Compound & Case & Method & Effective coordination of Nb atoms & Mean interatomic distance from Nb to its bonded neighbors [Å] & Effective coordination of Hf atoms & Mean interatomic distance from Hf to its bonded neighbors [Å] & Effective coordination of Zr atoms & Mean interatomic distance from Zr to its bonded neighbors [Å] \\
\hline
monoclinic (P21/c) Hf0.5Zr0.5O2 with Mg on 6.25% of the cation sites and Nb on 12.5% of the cation sites & stress-free, one quasi-random Hf13Zr13Nb4Mg2O64 cell & r2SCAN+rVV10 & 6.1 & 2.028 & 6.7 & 2.124 & 6.7 & 2.134 \\